Q: What does r2SCAN give for monoclinic Sc4NiGa (space group P2_1/m)?
A: The mean Bader basin volume (Sc) is 13.4 Å³, the mean Bader basin volume (Ni) is 30.1 Å³ and the mean Bader basin volume (Ga) is 34.0 Å³.

Task: estimate the r²SCAN+rVV10 result for rhombohedral Na3Er3ThTe8 (space group R-3m).
Answer: electron mass (in the ab plane) 0.45 m_e and electron mass (along c) 0.72 m_e

Task: estimate the r2SCAN result for tetragonal MnNi5Ge (space group P4/mmm).
Answer: absorption of a small sphere in water (400 to 700 nm) 14 μm²/μm³ and absorption of a small sphere in water (700 to 1350 nm) 4.3 μm²/μm³

Q: What does r2SCAN give for tetragonal CaPdAlGe2 (space group I-4m2)?
A: The colour CIELAB (L*) is 73, the colour CIELAB (a*) is 1, the colour CIELAB (b*) is -4 and the colour CIELAB (C*) is 4.